- FeCoF4 (Cmmm), uniaxially strained by -0.8% along [010]: vdW-DF-C09 magnetization M 0.25 μB/atom
- Pt4Co2Ge3 (Amm2), biaxial ε∥ = -0.5%, (001) plane: GGA-PBE magnetization M 0.17 μB/atom